Crystal & Case & Functional & Remark & Built-in bias from the top-minus-bottom electron barrier difference at zero electric displacement [V] \\
\hline
MFM capacitor at V = 0 (film: Pca21 Hf0.5Zr0.5O2 (001), both electrodes: TiN (111) with Ti termination) & 8 cation planes thick, ordered alloy, rock-salt TiN strained to fit the film, abrupt single-domain model, polarization counted from cubic fluorite, with Ru in place of the metal of the electrode's first plane at its top interface & PBEsol on r2SCAN+rVV10 geometries & not checked against measurements; such voltages were far off in lab checks, mostly with the wrong sign & 1.08 \\